| Formula | Space group | System | Theory | Result |
|---|---|---|---|---|
| Mg3Mn2Al18 | Fd-3m | (110) surface, ending in half a plane of MgMn over 2 Al | r2SCAN | surface relaxation Δz of the outer Mg atoms (relative to the slab center, outward positive) -0.16 angstrom; surface relaxation Δz of the outer Mn atoms (relative to the slab center, outward positive) -0.07 angstrom |
| beta-Ca3Al2N4 | - | antisite Al on the N sublattice (Al(N)), site 8f at 0.12 0.32 0.02 | r²SCAN with HSE06 band edges | unpaired-spin count for q = +4 0.00; unpaired-spin count for q = +2 0.00; unpaired-spin count for q = +1 1; unpaired-spin count for q = 0 2; unpaired-spin count for q = -1 1; unpaired-spin count for q = -2 0.00 |
| Ca2 Cu2 Ge2 La1 | R-3m, rhombohedral | - | r²SCAN+rVV10 | formation energy per atom -0.56 eV per atom |
| O5 Ta1 V1 | P21/c, monoclinic | Co substituting for Ta (Co(Ta)), site 4e at 0.06 0.25 0.36, in the growth that favours it most | r²SCAN with HSE06 band edges | formation energy with the Fermi level at midgap 2.72 eV |